Formula & System & Theory & Remark & Stable charge across the gap of Si [e] \\
\hline
Si-site N complexed with H in the vicinity of the Si(001)–HfO2 interface & bottom interface Si(001)/HfO2, no. 2, 8.2 Å on the Si side & DFT (r2SCAN) & one site in one model; shallow levels aren't counted; the passivant doesn't stay bonded at the defect & 0.00 \\
near-interface Si2O≡Si• center with added H in HfSiO4/Si(001) & interface 1 (HfSiO4 on the upper Si(001) face), 0.7 Å into the Si & DFT (r2SCAN) & one site in one model; shallow levels aren't counted; a lower structure may be missing & 0.00 \\
Si-site In complexed with H in the vicinity of the Si(001)–Si4O5N2 interface & distance from interface 1 into the Si: 3.4 Å & hybrid DFT (HSE06) & one site in one model; shallow levels aren't counted & 0.00 \\
regular Si-Si bond with added H and F near the interface of nitrided SiO2 on Si(001) & distance from interface 1 into the Si: 1.2 Å & hybrid DFT (HSE06) & one site in one model; shallow levels aren't counted & 0.00 \\